Calculated properties

At the r²SCAN level, Sr<sub>4</sub>NiCo<sub>2</sub>O<sub>9</sub> (space group C2/m) shows a net magnetic moment of 0.02 μB per atom. According to r²SCAN, Ni<sub>3</sub>O<sub>4</sub> (space group Cmmm) has a net magnetic moment of 0.00 μB per atom. According to r²SCAN+U, KFe2F5 (space group I4/mmm) has a net magnetic moment of 0.00 μB per atom. At the r²SCAN level, Na2SnSeS2 (space group Cc) shows a net magnetic moment of 0.00 μB per atom. At the r²SCAN+U level, Zn<sub>2</sub>Cr<sub>3</sub>O<sub>8</sub> (space group R-3m) (remark: the magnetic order is undecided) shows a net magnetic moment of 0.00 μB per atom. At the r²SCAN+rVV10 level, K<sub>4</sub>HgP<sub>2</sub> (space group R-3m) shows a net magnetic moment of 0.00 μB per atom. According to r²SCAN, barium iron tantalate (space group Fm-3m) has a net magnetic moment of 0.00 μB per atom. According to GGA-PBEsol, Mg<sub>7</sub>Zr<sub>2</sub>S<sub>11</sub> (space group C2/m) has a net magnetic moment of 0.00 μB per atom. According to r²SCAN, Hf<sub>2</sub>IrGe (space group Pmc2<sub>1</sub>) has a net magnetic moment of 0.00 μB per atom. According to GGA-PBE, Lu<sub>4</sub>Ir<sub>7</sub>Ge<sub>4</sub>B<sub>2</sub> (space group I4/mmm) has a net magnetic moment of 0.00 μB per atom. At the r²SCAN level, Li2CuCrO4 (space group Imma) shows a net magnetic moment of 0.12 μB per atom. At the GGA-PBE level, lead fluoride (space group P4/nmm) shows a net magnetic moment of 0.00 μB per atom. According to r²SCAN, KCu<sub>2</sub>P (space group R-3m) has a net magnetic moment of 0.00 μB per atom. At the GGA-PBE level, CdCrO4 (space group Cmcm) shows a net magnetic moment of 0.00 μB per atom. According to r²SCAN, Cs3NaCoH6 (space group R-3m) has a net magnetic moment of 0.00 μB per atom. At the r²SCAN+rVV10 level, tungsten trioxide (space group P2<sub>1</sub>/c) shows a net magnetic moment of 0.00 μB per atom. At the r²SCANh level, kesterite Ag2ZnGeS4 (space group I-4) shows a net magnetic moment of 0.00 μB per atom. According to r²SCAN+rVV10, Lu3InSe6 (space group C2/m) has a net magnetic moment of 0.00 μB per atom. According to r²SCAN, La<sub>3</sub>YN<sub>4</sub> (space group R-3m) has a net magnetic moment of 0.00 μB per atom. At the r²SCAN level, TaCrP (space group Pnma) shows a net magnetic moment of 0.60 μB per atom. At the r²SCAN level, LaNi<sub>4</sub>Al (space group P-6m2) shows a net magnetic moment of 0.00 μB per atom. At the r²SCAN+rVV10 level, TlTeO3F3 (space group R3) shows a net magnetic moment of 0.00 μB per atom. At the r²SCAN level, NaMnCr3S6 (space group C2) shows a net magnetic moment of 1.27 μB per atom. At the r²SCAN level, Na<sub>3</sub>BiZnS<sub>4</sub> (space group R3m) shows a net magnetic moment of 0.00 μB per atom. At the r²SCAN level, AlNbN<sub>2</sub> (space group P6<sub>3</sub>/mmc) shows a net magnetic moment of 0.00 μB per atom. At the r²SCAN+rVV10 level, scheelite strontium tungstate (space group I4<sub>1</sub>/a) shows a net magnetic moment of 0.00 μB per atom. According to r²SCAN, SrEuGe<sub>2</sub> (space group Amm2) has a net magnetic moment of 1.79 μB per atom. At the r²SCAN level, RbYSe<sub>2</sub> (space group R-3m) shows a net magnetic moment of 0.00 μB per atom. At the GGA-PBE level, Zr<sub>3</sub>VSb<sub>5</sub> (space group P6<sub>3</sub>/mcm) shows a net magnetic moment of 0.00 μB per atom. According to r²SCAN+rVV10, TlAuI<sub>3</sub> (space group P2<sub>1</sub>/c) has a net magnetic moment of 0.00 μB per atom. At the r²SCAN level, NiAuTe<sub>4</sub> (space group P2/m) (remark: the magnetic order is undecided) shows a net magnetic moment of 0.09 μB per atom. According to r²SCAN, Cu<sub>3</sub>SbS<sub>3</sub> (space group R3c) has a net magnetic moment of 0.00 μB per atom.